Simulation summary

At the CAM-B3LYP+SOC level, Pb$_{2}$HgSe$_{2}$Te in P$\bar{3}$m1, no. 164 shows an average volume per atom of 29.5 Å^3/atom.

According to rev-vdW-DF2, Ca$_{2}$CdIn intermetallic in P4/mmm, no. 123 has a DOS near E$_{F}$ (about ±0.2 eV) of 0.559 states/eV per atom and a mean magnitude of the group velocity on the Fermi surface of 5.812 10⁵ m/s.